the B-O bond-breaking reaction of water with the borosilicate glass model B(OH)2-OSi(OH)3 in aqueous solution (associative pathway in pure water, 2 extra explicit H2O) was studied in DLPNO-CCSD(T)/CBS//B3LYP-D4 plus ωB97M-V/SMD solvation (remark: this method missed its lab check; in ωB97M-V/SMD it lies below a neighboring minimum, so is no barrier from that side), where its free energy of the third activated complex (H transfer) relative to the sum of the individual reactant free energies at 25 °C equals 74.4 kJ/mol and its relative Gibbs free energy of transition state 4 at 25 °C (B–O bond cleavage and H transfer, separated reactants = 0) equals 75.7 kJ/mol.

the H3O⁺-promoted hydrolysis of the Si–N bond of the Si3N4 model cluster SiF3-N(SiH3)2 in water (extra explicit waters: 2, etchant: 1 M, mechanism: associative) was studied in r2SCAN-D4/SMD//B3LYP-D4 (remark: this method missed its lab check; in ωB97M-V/SMD it lies below a neighboring minimum, so is no barrier from that side), where its free energy of the third activated complex (H transfer) relative to the sum of the individual reactant free energies at 25 °C equals 29.1 kJ/mol.

Si–H bond cleavage by water, assisted by aqueous NH3, in Si(SiH3)2(OH)-H (a cluster model of Si) (extra explicit waters: 3, etchant: 1 M, mechanism: associative) was studied in ωB97M-V/SMD//B3LYP-D4 (remark: this method missed its lab check; in ωB97M-V/SMD it lies below a neighboring minimum, so is no barrier from that side), where its free energy of the third activated complex (H transfer) relative to the sum of the individual reactant free energies at 25 °C equals 62.4 kJ/mol.

Within LC-ωPBE-D3(BJ)/SMD//B3LYP-D4, Hf–O bond cleavage by F⁻ in the hafnium silicate cluster model HfF3-OSi(OH)3 in aqueous solution (with 3 extra explicit water molecules and 1 M etchant, route where the new group first attaches to the metal) (remark: this method missed its lab check; includes the metal's uptake of water; the metal may hold too few waters; forms with a further bridge, which can be much lower, were left out) is found to have a free energy of the third transition state (Hf-O bond breaking) with respect to the isolated reactants at 25 °C of -56.4 kJ/mol.

Within LC-ωPBE-D3(BJ)/SMD//B3LYP-D4, Si nitride Si-N bond cleavage by OH⁻ (Si(OH)3-NHSiH3 cluster, aqueous phase) (extra explicit waters: 4, etchant: 1 M, mechanism: associative) (remark: this method missed its lab check; in ωB97M-V/SMD it lies below a neighboring minimum, so is no barrier from that side) is found to have a G_rel of the 3rd TS (Si–N bond scission with H transfer, T = 25 °C, zero at isolated reactants) of 28.8 kJ/mol.

Within ωB97M-V/C-PCM//B3LYP-D4, Si–O bond cleavage in SiH2(GeH3)-OH (a cluster model of SiGe) by HF in aqueous solution (extra explicit waters: 3, etchant: 1 M, mechanism: associative) (remark: this method missed its lab check; no saddle was found, so a constrained structure stands in for it) is found to have a free energy of the third transition state (Si-O bond breaking) with respect to the isolated reactants at 25 °C of 23.7 kJ/mol.

Zr–O bond cleavage in Zr(OH)3-OZr(OH)3 (a cluster model of ZrO2) by H2SO4 in aqueous solution (3 extra explicit H2O, [preassociated etchant] = 1 M, via initial coordination of the entering group to the metal) was studied in r2SCAN-D4/SMD//B3LYP-D4 (remark: this method missed its lab check; in ωB97M-V/SMD it lies below a neighboring minimum, so is no barrier from that side; includes the metal's uptake of water; the metal may hold too few waters; forms with a further bridge, which can be much lower, were left out), where its free energy of the third activated complex (H transfer) relative to the sum of the individual reactant free energies at 25 °C equals -120.8 kJ/mol.